{"formula": "Mg3Ga2GeO8", "sg": "Cm, no. 8", "case": "neutral Mg_Ga center (site 2 of 2), supercell of 28 atoms", "xc": "HSE06", "calculated width of the largest electronic gap close to EF [eV]": 2.252, "calculated gap between the highest occupied and lowest unoccupied levels [eV]": 2.252, "total magnetic moment per cell [μB]": 1, "highest spin magnetic moment among all atomic sites [μB]": 0.534}
{"formula": "Ti6CN3", "sg": "P2_1/m, no. 11", "case": "(1 0 0) face, thickness t = 8.0 Å", "xc": "PBEsol", "work function φ [eV]": 3.3}
{"formula": "Ca2Pd3Sb", "sg": "P63/mmc", "case": "(10-10) surface, 4.8 Å film", "xc": "HSE06", "remark": "doubtful: it includes the strain energy of another functional's geometry", "specific surface energy [J/m^2]": 1.0}
{"formula": "Ti2CrZn", "sg": "P4/mmm, no. 123", "case": "(1 1 0) face, thickness t = 4.3 Å", "xc": "vdW-DF2", "remark": "doubtful: it includes the strain energy of another functional's geometry", "specific surface energy [J/m^2]": 1.8}
{"formula": "Ti2Ir2Co2GaAl", "sg": "P-4m2, no. 115", "xc": "r²SCAN", "density of states N(E) averaged over approximately EF ± 0.4 eV [states/eV per atom]": 0.297, "near-EF spin polarization [%]": 94.03, "highest spin magnetic moment among all atomic sites [μB]": 1.249}
{"formula": "SrPO3F", "sg": "P2_1/c, no. 14", "case": "(0 0 1) face, thickness t = 10.3 Å", "xc": "vdW-DF3-opt1", "remark": "doubtful: it includes the strain energy of another functional's geometry", "specific surface energy [J/m^2]": 0.5}
{"formula": "L12 Pt3In", "case": "Mo_In center, 1 out of 8", "xc": "r2SCAN+SOC", "density of states N(E) averaged over approximately EF ± 0.4 eV [states/eV per atom]": 0.552}
{"formula": "MgGa12", "sg": "Im-3, no. 204", "case": "(0 0 1) face, thickness t = 7.7 Å", "xc": "PBEsol", "remark": "doubtful", "density of states N(E) averaged over approximately EF ± 0.2 eV [states/eV per atom]": 0.382}
{"formula": "BaGeP2", "sg": "I-42d, no. 122", "case": "neutral V_Ge center, 32-atom supercell, referenced to the pure elements", "xc": "LDA", "remark": "doubtful: it includes the strain energy of another functional's geometry", "defect formation energy [eV]": 2.8}
{"formula": "MgSe", "sg": "Pmmn", "case": "S substituting for Se (site 2 of 2), 8.33% S", "measured": "undoped MgSe (zinc blende, F-43m): band gap 4.05 eV (300 K)", "xc": "r2SCAN0", "calculated width of the largest electronic gap close to EF [eV]": 4.580, "calculated gap between the highest occupied and lowest unoccupied levels [eV]": 4.580}
{"formula": "CoGe2", "sg": "I4/mcm", "case": "(101) surface, 3.8 Å film", "xc": "HSEsol", "density of states N(E) averaged over approximately EF ± 0.2 eV [states/eV per atom]": 0.480}
{"formula": "MgHgZnS3", "sg": "Imm2, no. 44", "xc": "PET-OMat-S+D3(BJ) (machine-learned potential)", "E_form [eV per atom]": -0.8}
{"formula": "Ir4Ni5", "sg": "I4/mmm, no. 139", "case": "neutral V_Ir center, supercell of 27 atoms", "xc": "LDA", "density of states N(E) averaged over approximately EF ± 0.4 eV [states/eV per atom]": 1.574}
{"formula": "hexagonal Nb5Si3", "case": "K_Nb center (8-fold site), 1 out of 20", "xc": "r²SCAN", "density of states N(E) averaged over approximately EF ± 0.4 eV [states/eV per atom]": 0.646}
{"formula": "full-Heusler HfNi2Sn", "sg": "Fm-3m", "case": "Nb substituting for Hf, 1 in 8", "xc": "r²SCAN", "density of states N(E) averaged over approximately EF ± 0.4 eV [states/eV per atom]": 0.478}
{"formula": "Ac4O4Br3Cl", "sg": "I4mm, no. 107", "xc": "r²SCAN", "E_form [eV per atom]": -3.4}
{"formula": "ordered Mg0.5Cd0.5Zr3", "sg": "Cmmm, no. 65", "xc": "HSE06", "calculated bandgap [eV]": 0.0}
{"formula": "NbPtGe", "sg": "P2_1/m, no. 11", "case": "(0 1 0) face, thickness t = 3.9 Å", "xc": "PBEsol", "density of states N(E) averaged over approximately EF ± 0.2 eV [states/eV per atom]": 0.877}
{"formula": "CsLiZrF6", "sg": "P312, no. 149", "case": "(11-20) face, thickness t = 5.5 Å", "xc": "PBEsol", "E_vac − E_CBM [eV]": 2.0}
{"formula": "ZrTaRu", "sg": "I4mm, no. 107", "case": "(1 0 0) face, thickness t = 11.1 Å", "xc": "r2SCAN+SOC", "calculated bandgap [eV]": 0.0}
{"formula": "Pd6ZnBi", "sg": "P4/mmm, no. 123", "case": "neutral V_Zn center, 32-atom supercell, referenced to the pure elements", "xc": "HSE06", "remark": "doubtful: it includes the strain energy of another functional's geometry", "defect formation energy [eV]": 3.1}
{"formula": "Mo2NiAl5", "sg": "P4/mmm, no. 123", "case": "W_Mo center (next to 12 Al), 1 out of 8", "xc": "r²SCAN", "remark": "doubtful: the cells may be in different spin or electronic states, so their differences needn't come from the stated change", "density of states N(E) averaged over approximately EF ± 0.4 eV [states/eV per atom]": 0.457, "total magnetic moment per cell [μB]": 2.794}
{"formula": "HfPtGe", "sg": "Pnma", "case": "(001) surface, 15.3 Å film", "xc": "WC", "work function φ [eV]": 4.0}
{"formula": "Sr2PbSnO6", "sg": "P2_1/c, no. 14", "case": "neutral V_Sn center, supercell of 40 atoms", "xc": "r²SCAN", "total magnetic moment per cell [μB]": 4, "highest spin magnetic moment among all atomic sites [μB]": 0.649}